Formula & Symmetry & Theory & Density of states within about 0.2 eV of the Fermi level [states/eV per atom] \\
\hline
Zr2Ta2NbRu & C2/m & SCAN & 0.774 \\
MoRu2Al6 & Fmmm & DFT (PBEsol) & 0.707 \\